First-principles data

alpha-GeSe, substitutional Cd impurity at the Ge site (Cd_{Ge}) / DD-RSH-CAM (remark: a charge may not be stable) / zero-phonon line for hole capture in charge state -1 1.14 eV